Computed values

MgZrZn2, (110) film, about 9 Å thick, with Ag for the outermost Mg by PBEsol -> density of electronic states g(E) within roughly 0.2 eV on either side of the Fermi level 0.702 states/eV per atom